Computed values

Formula, Space group, System, Theory, Remark, Formation enthalpy [eV atom⁻¹]
GeSiC2, P3m1, -, PET-OMat-S (machine-learned potential), -, 0.45
Zr6C2O, P42/mnm, -, r2SCAN+rVV10, -, -1.19
Pd6SbTe2, I4mm, -, PET-OMat-S (machine-learned potential), -, -0.38
Ba2SrY3Ag3Sn3, Imm2, -, DFT (LDA), doubtful: it includes the strain energy of another functional's geometry, -0.43
CaAgBi, P63mc, -, LDA+SOC, -, -0.61
Cd4SnO5, I4, -, DFT-PBEsol, -, -1.07
Ag5FBr4, I4/mmm, -, DFT-r2SCAN, -, -0.61
Au4SnGeSb2, Imma, Imma order with 62% unlike pairs, DFT-r2SCAN, -, 0.02
AgSbSeS, R3m, -, DFT-HSE06, -, -0.18
MoTiSe3Te, Cm, -, r2SCAN-L, doubtful: it includes the strain energy of another functional's geometry, -0.72
CrMnGe, P63/mmc, -, DFT (LDA), doubtful: it includes the strain energy of another functional's geometry, 0.05
CoAgCu2, Pmm2, -, DFT-r2SCAN, -, 0.21
Mn2Zn5Ga, Pbam, -, BLYP, doubtful: it includes the strain energy of another functional's geometry, -0.03
Mg2Y2Rh4SnSi3, P-1, P-1 order with 42% unlike pairs, MACE-MPA-0 (machine-learned potential), -, -0.84
FeCoPt2, P4/mmm, -, PET-OMat-S (machine-learned potential), -, -0.19
PbGeTeO6, P312, -, DFT-HSE06, -, -1.37
LaIrBiO6, P-31c, -, DFT-PBEsol, -, -1.70
Sr2Mg2ZnIn3Si4, Cm, -, DFT-r2SCAN, -, -0.16
Na2YBiTe4, P2/m, -, r2SCAN-L, -, -1.08
Sc5GaN6, P4/mmm, -, DFT-r2SCAN, -, -1.85
Fe4Pt3Ni, I4/mmm, -, DFT-r2SCAN, doubtful: it includes the strain energy of another functional's geometry, -0.27
AgCuZnSnTe4, Ama2, -, DFT-PBEsol, -, -0.14
SrCa3Ni4, P3m1, -, DFT-r2SCAN, -, -0.09
Ba2AgTl4Al3, P-4m2, -, DFT-HSE06, -, -0.23